Relaxed structures from a DFT study of the gas-phase ligand exchange RhCl(CO)2 + BBr3 → RhBr(CO)2 + BBr2Cl

They can include metastable forms and fragments. Learned potentials proposed many of the starting structures.

A free molecule (1 Br, 2 C, 2 O and 1 Rh atoms, singlet), relaxed in ωB97X-D3(BJ):
6
pbc="F F F"
Rh -0.36 0.713 0.287
Br 0.501 2.905 0.029
C -1.223 -0.935 0.613
O -1.743 -1.928 0.81
C 0.983 -0.13 -0.591
O 1.843 -0.625 -1.148

The products' complex (1 B, 3 Br, 2 C, 1 Cl, 2 O and 1 Rh atoms, singlet), relaxed in ωB97X-D3(BJ):
10
pbc="F F F"
Rh -0.466 0.565 -0.471
C -1.622 1.967 -0.041
O -2.323 2.815 0.243
C -0.515 1.01 -2.284
O -0.529 1.266 -3.391
Cl 0.561 -3.269 1.673
Br 1.077 -1.347 -0.809
B 1.147 -1.641 1.267
Br 2.916 -1.169 1.933
Br -0.246 -0.197 1.879

An intermediate (1 B, 3 Br, 2 C, 1 Cl, 2 O and 1 Rh atoms, singlet), relaxed in ωB97X-D3(BJ):
10
pbc="F F F"
Rh 0.213 0.614 -0.535
C -0.165 2.43 -0.703
O -0.406 3.537 -0.781
C 0.851 0.543 -2.294
O 1.242 0.479 -3.358
Cl 0.603 -1.685 -0.084
Br -0.578 0.46 1.807
B -0.363 -1.618 1.573
Br 0.726 -2.332 3.019
Br -2.123 -2.428 1.357

The reactants' complex (1 B, 3 Br, 2 C, 1 Cl, 2 O and 1 Rh atoms, singlet), relaxed in ωB97X-D3(BJ):
10
pbc="F F F"
Rh -0.699 -0.325 0.426
C -1.103 1.509 0.097
O -1.451 2.574 -0.068
C -1.216 -0.884 -1.305
O -1.463 -1.247 -2.347
Cl -0.712 -2.545 0.984
Br 0.814 0.225 2.336
B 1.424 0.167 0.391
Br 2.45 -1.347 -0.167
Br 1.957 1.874 -0.347
